DFT results

| crystal | space group | system | functional | result |
|---|---|---|---|---|
| MgPt3O6 | Cmmm | - | r2SCAN | electronic permittivity 10.3; ionic permittivity 4.03; refractive index 3.21; birefringence 0.781; reflectance below the gap 0.276; electronic polarisability 20.2 Å³ per formula unit |
| Ba3Sb2S7 | C2/c | temperature: 300 K | r²SCAN+rVV10 | frequency below which heat is carried in 100 nm grains (50%) 30 cm-1; frequency below which heat is carried in 100 nm grains (90%) 75 cm-1 |